DFT results

formula, system, theory, remark, kB T² d ln k_des/dT for the gaseous product at 250 °C [eV], "lg(k_des/s⁻¹) for gaseous product desorption, T = 250 °C"
amorphous Si3N4 with 4.3 F and 4.3 NH per nm², "reaction Mo(CO)6 → Mo(CO)5* + CO, 1.16 nm² cell, gas at 10 Pa", transition-state theory on ωB97M-V//r2SCAN+rVV10, not checked against measurements; its edge-sharing tetrahedra may be unusually reactive; one patch of a glass that a learned potential made; the slab has a lower form, 0.16, 12.9
a-Al2O3 with an OH site density of 7.2 sites/nm², "reaction C10H23OSi* + H* → C10H24OSi at a full inhibitor layer of (dimethylamino)dimethyl(octyl)silane (bound by SiMe2(nOct)(NMe2) + H* → SiC10H23* + C2H7N; 2.7 per nm²), slab cell with a surface area of 1.11 nm²", transition-state theory on HSE06-D3(BJ)//r2SCAN+rVV10, r2SCAN+rVV10 missed its lab check on layers' densities and losses; one patch of a glass that a learned potential made; the slab has a lower form, 1.70, 4.4
amorphous TiO2 with 4.1 OH per nm², "reaction O-H* + Ru(EtCp)2 → O-Ru(EtCp)* + EtCpH (Ru(EtCp)2 = bis(ethylcyclopentadienyl)ruthenium) at a full inhibitor layer of 3-hexyne (bound by hexyne + H* → C6H11*; 2.7 per nm²), less one molecule per cell,, 1.46 nm² cell, gas at 10 Pa", transition-state theory on rev-vdW-DF2//r2SCAN+rVV10, not checked against measurements; one patch of a glass that a learned potential made; the separated products may be too high; with estimated vibrations, 1.28, 6.0
"hydroxylated monoclinic ZrO2(-111), with 4.5 bridging OH per nm²", "reaction O-H* + MoOF4 → O-MoOF3* + HF, 1.33 nm² cell, gas at 10 Pa", transition-state theory on optB88-vdW//r2SCAN+rVV10, not checked against measurements; other bonds change too, 0.78, 8.3